First-principles data

Task: estimate the PBEsol result for TaNbSb2 (Imm2, no. 44) (remark: doubtful).
Answer: polycrystalline shear modulus in the Voigt-Reuss-Hill approximation 52.87 GPa, VRH-averaged elastic modulus E 141.2 GPa, ν_VRH 0.335, polycrystalline longitudinal sound velocity 4.531 km s⁻¹, speed of sound (shear waves, polycrystal) 2.257 km s⁻¹ and Debye temperature derived from elastic moduli 274.6 K

Q: What does PBEsol give for CsGeCl3 (Pm-3m) (on the lattice of CsGeBr3)?
A: The calculated lowest direct band-gap energy E_dir is 1.258 eV.

Q: What does PET-OMat-S (machine-learned potential) give for Ni3Pt2Mn (P4/mmm, no. 123)?
A: The c44 is 102.0 GPa.

Q: What does PBEsol give for In4Al2AsSb5 (P3m1, no. 156)?
A: The mean atomic volume is 32 Å³ per atom.